DFT results

formula & space group & theory & lowest optical phonon at the zone centre (negative if imaginary) [cm⁻¹] \\
\hline
CuAlTe2 & I-42d & PBEsol+D3 & 49.96 \\